Calculated properties

HISS gives oxygen vacancy in 1:3:2 amorphous In-Ga-Zn oxide (In:Ga:Zn cation ratio) (avg. over sites) (remark: a learned potential made the glass; leaves out levels buried in the valence band, so may be too shallow) an occupied KS defect level relative to the CBM, charge state 0 of -2.46 eV. r2SCAN ΔSCF on r2SCAN+rVV10 geometries gives a Cl atom (in Cl4Mo; bonded to Mo, and to Al of the surface; one of 2 alike) of the adsorbed product of the step MoCl5 → MoCl4* + Cl* on adsorbate-free Al (111) facet (areal coverage of 0.91 per square nanometer) (remark: not checked against measurements; the product may have lower forms) a ΔBE(Cl 2p3/2) vs. Cl bonded to H in HCl(g) (adsorbate-free surface work function Φ added) of -4.40 eV, a Cl 2p3/2 initial-state shift vs. H-bound Cl in HCl(g), adsorbate-free surface work function added of -0.43 eV and a screening term in ΔE$_{B}$(Cl 2p3/2) relative to H-bound Cl in HCl(g), with the adsorbate-free work function φ added to the Fermi-referenced E$_{B}$ of -3.97 eV. B3LYP-D4/C-PCM with no outer waters gives [Y(HO$_{2}$)(H$_{2}$O)$_{6}$]2+ (solvent: water) (distorted dodecahedral, singlet, ligand bound by 1 O and 1 OH, protonated at coordinated O; ligand, in any protonation state: peroxide) a r(Y–O_lig) of 2.205 Å, a bond length from Y to the ligand's OH of 2.399 Å, a shortest Y–OH2 bond length of 2.405 Å and a longest Y–OH2 bond length of 2.426 Å. rev-vdW-DF2 gives HCOO* dissociation to CO$_{2}$* + H* at the (111) surface of nickel a transition-state C–H bond length for the bond being broken of 1.56 Å, a transition-state imaginary-mode wavenumber with immobile slab atoms, sign dropped of 696 cm-1, a Bader charge on the adsorbate in the transition state (net) of -0.78 e and a zero-point vibrational energy correction to the forward reaction barrier of -0.18 eV. PBE0-D3(BJ)//ωB97X-D3(BJ) predicts that the gas-phase dissociative ionization e⁻ + Mg(SiH3)2 → Mg(SiH3) + SiH3⁺ + 2 e⁻ (remark: not checked against measurements) has a 0 K thermochemical threshold energy of 10.63 eV. r²SCAN gives Nb (Im$\bar{3}$m) (pure shear stress on the (123) plane in the [$\bar{1}$$\bar{1}$1] direction) a strain perpendicular to the slip plane at a shear strain of 1.4% of -0.7 %. r2SCAN+rVV10 predicts that isolated Sn atom on free-standing monolayer 1H-MoS$_{2}$ containing a tilt grain boundary of misorientation angle 21.8° made of 5- and 7-membered rings with Mo-Mo homoelemental bonds (transition state for permeation through the layer) has a distortion energy of the sheet of 2.65 eV. harmonic transition-state theory on RPBE//rev-vdW-DF2 predicts that the reaction SiI2CH3* → CH3* + SiI2* on Si-terminated TiSi(210) (axes b < c < a) (remark: a bond is so stretched that an adsorbate may be little more than its pieces; further bonds break past the saddle) has a log10 k$_{b}$ (s⁻¹ per site, unit coverages) at 300 °C of 3.0. r2SCAN with spin–orbit coupling + Boltzmann transport with a constant mean free path predicts that Zr5CuSb3 (P63/mcm) (r2SCAN structure) (remark: the same calculation in r2SCAN missed its lab check; so anisotropic that a polycrystal's value can lie far from the mean) has an ordinary R$_{H}$ at 295 K (H ∥ a, low-field limit, negative if electron-like) of 3.62 ×10⁻¹⁰ m³/C, an ordinary weak-field Hall coefficient at 295 K with the field along the c axis (negative for electron-like carriers) of -21.4 ×10⁻¹⁰ m³/C and a direction-averaged ordinary low-field Hall coefficient R$_{H}$ at 295 K (negative for electrons) of -4.72 ×10⁻¹⁰ m³/C. r2SCAN+rVV10 gives the band of the rock of CH3 bonded to N (mixed with the rock of CH3 bonded to C; the higher in wavenumber of 2 such; 3 modes per cell) at the reacting site after the step O-H* + Hf(NEtMe)4 → O-Hf(NEtMe)3* + HNEtMe on Si(100)-(2×1), with one OH and one H on each dimer, and every OH on the same side of the row (1.2 nm² cell) (remark: the product may have lower forms) a fraction of the band's vibrational character from the assigned motion of 30 %. rev-vdW-DF2 gives the reaction MoCp(NO)* → Mo(Cp)* + NO* on Mo(321) (remark: this method missed its lab check; a lower path, on which other bonds change too, may exist) a reaction barrier measured from the adsorbed reactant of 0.81 eV. r²SCAN gives a Ga atom (neighbours O at 1.88, 1.93 and 1.97 Å; H at 1.84 Å; nearest metal Ga at 2.93 Å; 1.84 Å from the defect) with the most spin in its sphere at an O vacancy holding one H (charge 0; as H on metal; the missing O was bonded to 2 Ga and 2 Zn; nearest metals Ga at 1.9 Å, Zn at 2.1 Å, Ga at 2.1 Å, Zn at 3.2 Å and Ga at 3.2 Å) in amorphous gallium zinc oxide with an atomic Ga:Zn ratio of 2:1 (remark: not checked against measurements; a learned potential made the glass; this method's Ga and In couplings were 30 to 70% too small in two measured radicals; the isotropic part lacks core polarization; this form is never the stable one in HSE06) an isotropic hyperfine coupling a$_{iso}$ of gallium-69 of 2312 MHz, a smallest-magnitude principal component of the ⁶⁹Ga HFC tensor of 2244 MHz, a ⁶⁹Ga hyperfine tensor eigenvalue of second-largest magnitude of 2249 MHz and a ⁶⁹Ga hyperfine tensor eigenvalue of greatest magnitude of 2444 MHz. harmonic transition-state theory on r2SCAN+rVV10//rev-vdW-DF2 predicts that the reaction RuO2* → RuO* + O* on Ru(0001) precovered with 5.9 N per nm² (1.02 nm² cell) (remark: the same calculation in rev-vdW-DF2 missed its lab check on clean surfaces' barriers; any barrier to entering the layer is left out) has a common logarithm of the reaction probability per surface collision from the gas phase at 300 °C, layer blocking not included of 0.0. B2GP-PLYP-D3(BJ)//ωB97X-D3(BJ) predicts that gaseous C2F3I (name: trifluoroiodoethylene) has an IP_vert of 9.45 eV and an adiabatic ionization energy of 9.20 eV. ωB97M-V//r2SCAN+rVV10 gives the reaction Hf(NEtMe)4 → Hf(NEtMe)3* + NEtMe* (Hf(NEtMe)4 = tetrakis(ethylmethylamido)hafnium) on bare amorphous HfO$_{2}$ substrate (1.19 nm² surface unit cell) (remark: not checked against measurements; one patch of a glass that a learned potential made) a ΔE$_{rxn}$ (separated reactants → adsorbed products, surface annealed) of -4.85 eV. r²SCAN predicts that Cu on N's site in Ti2N (P42/mnm) (rich limits set by the pure elements or spontaneous vacancies, ignoring other compounds) (remark: not checked against measurements) has a heat of solution of bulk copper at the Ti-rich limit of 2.82 eV and a heat of solution of bulk copper at the N-rich limit of 7.23 eV. harmonic transition-state theory on RPBE//rev-vdW-DF2 gives the reaction Rh(acac)(CO)2* → Rh(acac)(CO)* + CO* on Rh(111) precovered with 5.1 O per nm² (1.57 nm² cell, acac: acetylacetonate) (remark: may be too fast, as any rise to the separated fragments isn't counted) a common logarithm of the reaction probability per surface collision from the gas phase at 300 °C, layer blocking not included of -11.7. HSE06-D3(BJ)//r2SCAN+rVV10 with a ωB97M-V cluster correction gives the etch step (*O)SiF3 + NH3(g) → *OH + SiF3(NH2)(g) (NH3 breaking the last Si-O back bond; once the site has reacted with 2 HF) on α-cristobalite SiO2(101) with 4.9 single silanols per nm² (1.63 nm² cell) (remark: r2SCAN+rVV10 missed its lab check on barriers; a higher saddle may lie on the way; a lower path may exist) a reaction barrier measured from the adsorbed initial state of 1.61 eV, a transition-state energy minus the sum of the isolated reactant energies of 0.74 eV, a reverse activation energy relative to the adsorbed products of 0.77 eV and an overall activation barrier including desorption (largest uphill energy difference from any state to a later one) of 1.61 eV. r²SCAN gives a free-standing [110] nanowire (d = 0.98 nm) of TiN (Fm$\bar{3}$m) (modeled as a periodic Ti$_{12}$N$_{12}$ cell of 24 atoms) a fraction of bulk bonds broken in the ideal cut (bond cutoff 2.54 Å) of 21 % and a fraction of undercoordinated atoms in the ideal bulk-cut structure of 58 %. ωB97M-V//ωB97X-D3(BJ) predicts that gaseous WH2Cl2⁺ (cation of: dichlorodihydridotungsten) has a spin multiplicity of the lowest electronic state of 2. PBE0-D3(BJ)//ωB97X-D3(BJ) gives Cl⁻ production by DEA to gas-phase CoClBr$_{2}$ with CoBr$_{2}$ as the neutral fragment (remark: not checked against measurements) a 0 K thermochemical threshold energy of -1.52 eV. RPBE//r2SCAN+rVV10 gives the removal of one surface atom as TiCl4(g) on rearranged form of bare C54-TiSi2(001), after adsorbing 11.5 Cl per nm² (surface unit cell of 1.57 nm²) (remark: not checked against measurements; a rebuilt layer, which a real surface needn't reach; an upper bound) a removal energy at the easiest site found, with any ligands taken from the surface of -0.62 eV. B2GP-PLYP-D3(BJ)//ωB97X-D3(BJ) gives gaseous ScF (name: scandium monofluoride) (remark: this method's mean absolute error is over its lab check's limit) an adiabatic ionization energy of 6.56 eV. r²SCAN gives an O atom (bonded to 2 Ga and 2 Zn; 3.72 Å from the defect) at interstitial H (charge +1; as a hydroxyl; nearest metals Ga at 2.4 Å, Zn at 2.4 Å, In at 3.1 Å, Ga at 3.3 Å and Ga at 3.3 Å) in underdense amorphous InGaZnO$_{4}$ of density 5.24 g/cm³ (remark: such values missed their lab check; a learned potential made the glass) a C_Q(¹⁷O) of 3.71 MHz and an EFG asymmetry parameter η of 0.28. r2SCAN with HSE06 band edges predicts that Mn at the Ga position in β-Ga$_{2}$O$_{3}$ (4i Wyckoff site, 6 O neighbours, mean distance 2.00 Å) (remark: this method missed its lab check on levels) has a ZPL energy for hole capture by the 0 charge state of 2.69 eV, a structural relaxation energy after a defect of charge 0 captures a hole of 1.06 eV, a ⟨ħω⟩ (h⁺ capture, initial q = 0) of 64 meV, a lower limit of the Huang-Rhys parameter for hole capture at q = 0 of 16.5, a classical barrier for nonradiative hole capture in charge state 0 of 0.62 eV and a spectral width of the emission at T = 300 K (h⁺ capture, initial q = 0) of 0.67 eV. r2SCAN+rVV10 gives a shorted capacitor of wurtzite GaN (0001) between C-ended TiC(111) electrodes (8 cation planes thick, rock-salt TiC strained to fit the film, single domain) (remark: not checked against measurements; an interface reacted; a band edge is near the Fermi level in r2SCAN+rVV10, so carriers may spill into the film) an E$_{z}$ in the film (+z along the out-of-plane polarization) of 9.2 MV/cm. scalar-relativistic r2SCAN predicts that the Cu–Pb pair (neutral atoms, isolated) (most stable electronic state found within the spin-unrestricted approach) has a ⟨S²⟩ at 1.4 Å of 3.76, a ⟨S²⟩ at 1.5 Å of 3.76, a ⟨S²⟩ at 1.6 Å of 0.75, a ⟨S²⟩ at 1.8 Å of 0.75, a ⟨S²⟩ at 2 Å of 0.75 and a ⟨S²⟩ at 2.2 Å of 0.76. RPBE//rev-vdW-DF2 gives *SiBrCl$_{3}$ → *SiCl$_{3}$ + *Br on Mo$_{5}$Si$_{3}$(110) (Si-terminated) (remark: DFT didn't follow the whole path; the reactant is unbound in this method, so this means little) a reaction barrier measured from the adsorbed reactant of 0.77 eV. r²SCAN gives 3C-SiC (F-43m) with Sb on 6.25% of the Si sites (3.0×10²¹ cm⁻³) (periodic array of neutral dopants, at the undoped r2SCAN lattice, no spin-orbit coupling) (remark: not checked against measurements) an E$_{F}$ − E$_{C}$ of 0.935 eV. r2SCAN-D4//PBE0-D3(BJ) predicts that the gas-phase reaction [Ga(tBu)3]2 → 2 Ga(tBu)3 (remark: the dimer is a loose pair) has a dissociation enthalpy at 298 K of 36.3 kJ mol⁻¹. r2SCAN ΔSCF on r2SCAN+rVV10 geometries predicts that a surface O atom (bonded to H and 2 Zr; 0.1 Å above the adsorbate-free surface's top heavy atom) beside reacted HF (split into F (on Zr) and H (on O)) on clean ($\bar{1}$11)-oriented monoclinic ZrO$_{2}$ surface (areal coverage of 0.75 per square nanometer) (remark: its lab check passed, but had no case like this; other products may be lower) has an E$_{B}$(O 1s) (adsorbate-free surface E$_{vac}$ = 0, calibrated to one experimental line) of 536.91 eV, an O 1s CLS relative to the substrate component of 1.76 eV, an initial-state contribution to the O 1s core-level shift relative to the substrate peak of 0.49 eV and a final-state component of the O 1s CLS (referenced to the substrate line) of 1.27 eV. harmonic transition-state theory on optB88-vdW//rev-vdW-DF2 predicts that Ta(CH$_{3}$O)$_{2}$(NH)(ads) → Ta(CH$_{3}$O)$_{2}$(ads) + NH(ads) on ε-TaN(10$\bar{1}$1) (N termination) (remark: the same calculation in rev-vdW-DF2 missed its lab check on barriers) has a log10 k$_{f}$(200 °C) in s⁻¹ of 2.7, a log10 k$_{f}$(300 °C) in s⁻¹ of 4.5, a log10 k$_{f}$(400 °C) in s⁻¹ of 5.9 and a log10 k$_{b}$ (s⁻¹ per site, unit coverages) at 300 °C of 7.8.